Calculated properties

tetragonal Sc5Ru4In(110) (P4/mmm, #123), film thickness 4.5 Å; DFT-HSE06; calculated band-gap energy 0.00 eV
orthorhombic Ti3Ir2NiInAl2(010) (Amm2, #38), film thickness 18.7 Å; DFT-PBEsol; calculated band-gap energy 0.00 eV
hexagonal Zr4GaGeC2 (P-6m2, #187), neutral vacant germanium site, 32-atom supercell, referenced to the pure elements; r2SCAN+SOC (remark: doubtful: it includes the strain energy of another functional's geometry); ΔEf 2.31 eV
tetragonal Hf2TiInN (P4/mmm, #123), neutral vacant titanium site, 30-atom supercell, referenced to the pure elements; DFT-r2SCAN; ΔEf 1.76 eV
rhombohedral MgLaSc2Pd4 (R-3m, #166), hafnium substituting for scandium, 1 of 8 replaced; MS1 (remark: doubtful: it includes the strain energy of another functional's geometry); energy of substitution 0.41 eV
monoclinic SrCuMnTe3 (P21/m, #11); DFT-r2SCAN; E_form -0.84 eV/atom
cubic RhCu7 (Fm-3m, #225), neutral copper antisite on the rhodium site, supercell of 32 atoms; TM; electronic DOS in a window of about ±0.4 eV centered on the Fermi energy 0.404 states/eV per atom
hexagonal Ti4AlSiC2(11-20) (P-6m2, #187), film thickness 6.1 Å; N12 (remark: doubtful: it includes the strain energy of another functional's geometry); E_surf 2.62 J/m2